Calculated properties

formula, symmetry, method, energy of formation [eV/atom], experimental value
YLuP2O8, "I-4m2, tetragonal", DFT (PBEsol), -3.13, -
coloradoite (mercury(II) telluride), -, DFT-LDA, -0.17, formation enthalpy -33.9 kJ/mol (298 K)
ordered LiI0.75Cl0.25, "Pm-3m, cubic", DFT (PBEsol), -1.46, -
cubic trivanadium silicide, -, DFT (PBEsol), -0.52, formation enthalpy -154.9 kJ/mol (cubic)